Simulation summary

ωB97M-V//ωB97X-D3(BJ) run on the gas-phase ligand exchange GeH4 + TiCl4 → GeH3Cl + TiHCl3 finished: Eckart tunnelling factor κ at 100 °C for the highest TS = 1, Eckart tunnelling factor κ at 200 °C for the highest TS = 1, Eckart tunnelling factor κ at 300 °C for the highest TS = 1, Eckart tunnelling factor κ at 400 °C for the highest TS = 1
r2SCAN+rVV10 run on MoS2 in P63/mmc, 2H polytype, [0001] uniaxial tension, all other stress components zero finished: Mo-S bond length (most elongated bond of this type) under a tensile strain of 10% = 2.405 Å, Mo-S bond length (most elongated bond of this type) under a tensile strain of 11.3% = 2.405 Å, Mo-S bond length (most elongated bond of this type) under a tensile strain of 11.9% = 2.405 Å, Mo-S bond length (most elongated bond of this type) under a tensile strain of 12.5% = 2.405 Å, Mo-S bond length (most elongated bond of this type) under a tensile strain of 13.1% = 2.405 Å, Mo-S bond length (most elongated bond of this type) under a tensile strain of 13.8% = 2.405 Å
r²SCAN run on Ge in Fd-3m, ordered alloy with Mg substituting for 1 of 16 Ge atoms, neutral Ge15Mg supercell, space group F-43m, uniaxial tension along [111], all other stress components relaxed finished: strain perpendicular to both the pulling direction and [1-10] at 1% axial extension = -0.2 %, strain perpendicular to both the pulling direction and [1-10] at 2.5% axial extension = -0.7 %, strain perpendicular to both the pulling direction and [1-10] at 5% axial extension = -1.3 %, strain perpendicular to both the pulling direction and [1-10] at 7.5% axial extension = -1.8 %, strain perpendicular to both the pulling direction and [1-10] at 10% axial extension = -2.1 %, strain perpendicular to both the pulling direction and [1-10] at 12.5% axial extension = -2.4 %
PBE0-D3(BJ)//ωB97X-D3(BJ) run on gas-phase silylation Ir(hfac)(CO)2 + Si2H6 → Ir(SiH3)(CO)2 + SiH3OC(CF3)(CHC(CF3)(O)), hfac: hexafluoroacetylacetonate (remark: not checked against measurements) finished: ΔrH(298 K) = 91.1 kJ/mol
TASK on r2SCAN+rVV10 geometries run on a shorted capacitor of wurtzite Al0.67Sc0.33N (0001) on Mo(110) and under Ti-ended TiN(111), 8 cation planes thick, ordered alloy with zigzag chains of the rarer cation, bcc Mo and rock-salt TiN strained to fit the film, abrupt single-domain model, polarized away from the top interface (remark: not checked against measurements; the top electrode is strained by up to 5.6%) finished: Ez in the film (+z along the out-of-plane polarization) = 5.0 MV/cm
PBEsol on r2SCAN+rVV10 geometries run on TiO2 (anatase, 16 f.u.) with Ti partially replaced by 3 Ta and 1 Li, lowest-energy ordering found, stress-free Pmm2 structure, ideal anatase setting with a ≤ b (remark: not checked against measurements) finished: average lithium Born charge along a = 1.27 e, mean Born charge of lithium in the b direction = 1.31 e, mean cc component of the Born effective charge tensor of Li = 1.24 e, average oxygen Born charge along a = -3.13 e, mean Born charge of oxygen in the b direction = -3.11 e, mean cc component of the Born effective charge tensor of O = -2.72 e
HISS run on zinc-blende InP in F-43m, interstitial In, net spin 0 μB at charge +3 and 1 μB at charge +2 (remark: this method missed its lab check) finished: ε(2+/3+) − Ev = 0.83 eV, Ec − ε(2+/3+) = 0.90 eV
PBEsol on rescaled r2SCAN geometries run on Os in P63/mmc, carbon interstitial defect, lowest-energy site, C coordinated by 6 Os, relative to C in diamond (remark: the same calculation in r2SCAN missed its lab check on heats of solution) finished: solution energy without ZPE correction = 3.07 eV